First-principles data

Formula & Symmetry & Case & Theory & Remark & Result \\
\hline
rock-salt indium(III) arsenide & - & Ge-for-In substitution (GeIn), 1 out of 16 & SOGGA & doubtful: it includes the strain energy of another functional's geometry & energy of substitution 0.18 eV \\
Ti4CN3 & Cmmm & F substituting for N (site 1 of 2), 16.7% F & M06-SX & - & average DOS within approximately ±0.4 eV of the Fermi level 0.206 states/eV per atom \\